Computed values

Pt9Ni3Mg4 (Pm-3m) / BEEF-vdW / formation enthalpy -0.4 eV/atom